Simulation summary

Task: estimate the RPBE result for K3SbS4 (potassium tetrathioantimonate) in Cmc2_1.
Answer: formation energy -0.88 eV/atom